[r2SCAN+rVV10] In18As15S4 (R3): elastic shear modulus = 20 GPa, Young modulus = 53 GPa
[r2SCAN+D4] rhombohedral SbAs (R-3m): mean atomic volume = 28.3 Å3/atom
[r2SCAN] orthorhombic NiSrN (Pnma): compression modulus = 75 GPa
[r2SCAN+rVV10] hexagonal MoYSbO7 (P6_3mc): magnetic moment = 0.00 μB/atom
[a learned potential, harmonic, on a structure that the potential relaxed and DFT didn't] tetragonal BaNa2SiO4 (I-42m): lowest zone-center optical phonon frequency (MLIP, imaginary shown as negative) = 133 cm-1, maximum phonon frequency at Γ from a machine-learned interatomic potential (no NAC) = 868 cm-1, phonon ω_min over cell-doubling q (ML potential, < 0 if imaginary) = 54 cm-1, most negative phonon frequency (MLIP, 0 if no imaginary modes) = 0 cm-1, phonon ω_max (MLIP) = 960 cm-1, MLIP-predicted mean phonon wavenumber = 362 cm-1
[r2SCAN+U] monoclinic TaFeAcSrO6 (P2_1): decomposition energy per O2 released = 6.78 eV per molecule, relative mass loss Δm/m0 for the first O2 release step = 2.5 %
[r2SCAN] tetragonal Mo2BaO6 (P4/m): magnetic moment = 0.00 μB/atom
[PBEsol+DMFT at 600 K with a fixed double counting, paramagnetic] cubic AlZnCo2 (Fm-3m), double counting: fixed, kelvin: 600: energy gap from paramagnetic DMFT = 0.0 eV, DMFT mass enhancement = 1.50, linear specific-heat coefficient γ (DMFT, per f.u.) = 6.2 mJ/(mol K²), maximum persistent local magnetic moment along one axis in the paramagnetic state (DMFT) = 0.20 Bohr magnetons, maximum DMFT instantaneous local moment √⟨m_z²⟩ = 1.34 Bohr magnetons
[HSE06] cubic NiCuKF6 (F-43m): theoretical electronic band gap = 2.16 eV
[HSE06] monoclinic Al4Be15O21 (Cm): magnetic moment = 0.00 μB/atom
[r2SCAN] orthorhombic Ru2SrSi (Pnma): largest local moment = 0.80 Bohr magnetons, magnetization = 0.00 T, Fermi-level spin polarization magnitude = 0.00 %, energy change from FM to the most stable non-FM ordering = -6 meV per magnetic atom
[GW (G₀W₀@r2SCAN)] monoclinic In4Ba6NOClF24 (Pm), start: r²SCAN: theoretical electronic band gap = 3.97 eV
[rVV10] ScReMn2Fe6Ge2 (P3m1): density = 8.66 g cm⁻³, energy above the convex hull of competing phases = 116 meV atom⁻¹, density of states at the Fermi level = 0.73 per eV per atom
[r2SCAN+U+rVV10] monoclinic TiCO3 (P2_1): ΔEf = -2.37 eV per atom
[r2SCAN] orthorhombic Ga3MoZr (Cmmm): ΔEf = -0.33 eV per atom
[r2SCAN] tetragonal HgLiNaO2(101) surface (P4/nmm): specific surface energy = 0.45 J/m2
[r2SCAN] rhombohedral VCa5P4 (R-3m): magnetic moment = 0.00 μB/atom
[r2SCAN] Ti2Zn3Si (P4mm): ΔEf = -0.29 eV per atom
[r2SCAN+U] hexagonal In4Fe3MnO12 (P-6m2): density = 6.16 g cm⁻³, energy above the convex hull of competing phases = 12 meV atom⁻¹
[r2SCAN+rVV10] LaBiZnO4 (P212121): density = 7.05 g cm⁻³, energy above the convex hull of competing phases = 93 meV atom⁻¹, cohesive energy (E_coh) = 5.07 eV per atom
[r2SCAN] V9Os3Ir2B22 (P-6m2): energy above the convex hull of competing phases = 38 meV atom⁻¹
[r2SCAN+DMFT at 600 K with a fixed double counting] NaSr3Ti2V2N8 (P4mm), double counting: fixed, bands: r2scan, kelvin: 600: magnetic-ion contribution to the states at the poorer edge of the DMFT gap (0 if there is no gap or a wide band sets it) = 0.00 %
[G0W0 with spin-orbit coupling] tetragonal BaTeSe2 (P-42_1m): theoretical electronic band gap = 2.06 eV
[r2SCAN+rVV10] monoclinic RuNi3Sb3 (Cc): ΔEf = -0.17 eV per atom
[r2SCAN] cubic RuTlO3 (Fd-3m): mean atomic volume = 13.6 Å3/atom
[r2SCAN+rVV10] rhombohedral Cu2Se3 (R-3m): density = 6.03 g cm⁻³, energy above the convex hull of competing phases = 24 meV atom⁻¹, cohesive energy (E_coh) = 3.41 eV per atom, density of states at the Fermi level = 0.48 per eV per atom
[r2SCAN+rVV10] NiBBi (C2/c): magnetic moment = 0.00 μB/atom
[r2SCAN+rVV10] Fr2SrCdAt6 (P-3m1): magnetic moment = 0.00 μB/atom
[r2SCAN] orthorhombic ZrGe7 (Cmcm): ΔEf = -0.20 eV per atom
[r2SCAN] GeNb2O5 (P-1): density = 6.02 g cm⁻³, energy above the convex hull of competing phases = 284 meV atom⁻¹, cohesive energy (E_coh) = 6.11 eV per atom
[r2SCAN+rVV10] tetragonal Zn2TeS (I-42d): magnetic moment = 0.00 μB/atom
[r2SCAN] monoclinic Sn2ZnAgTa2TiGe (Cm), NSP calculation: density = 9.68 g cm⁻³, cohesive energy (E_coh) = 4.58 eV per atom, density of states at the Fermi level = 0.405 per eV per atom